With r2SCAN+U, we obtain for LiSrLa7Co2O16 in P1, No. 1 a mean Bader basin volume V_Bader of Li of 2.7 Å^3, a mean Bader basin volume V_Bader of Sr of 16.2 Å^3, a mean Bader basin volume V_Bader of La of 17.7 Å^3, a mean Bader basin volume V_Bader of Co of 6.5 Å^3 and a mean Bader basin volume V_Bader of O of 12.9 Å^3.